Simulation summary

Mo(110), with half a layer of O in threefold hollows (2×1), Mo atom (in C5MoO5; bonded to 5 C, and to O of the surface) of reacted Mo(CO)6 (split into C5MoO5 (on Mo and O) and CO (on Mo)), coverage 0.89 per nm² by RPBE ΔSCF on r2SCAN+rVV10 geometries (remark: not checked against measurements; other products may be lower; less sure for a transition metal in a compound) → vacuum-referenced Mo 3d5/2 binding-energy shift from Mo bonded to 6 C in gas-phase molybdenum hexacarbonyl (using the adsorbate-free surface's work function) -1.62 eV
bare monoclinic HfO2(-111), Mo atom (bonded to 6 C) of intact adsorbed Mo(CO)6, coverage 0.76 per nm² by PBEsol ΔSCF on r2SCAN+rVV10 geometries (remark: not checked against measurements; less sure for a transition metal in a compound) → core-level Mo 3d5/2 binding-energy shift (relative to Mo bonded to 6 C in gaseous hexacarbonylmolybdenum) -1.74 eV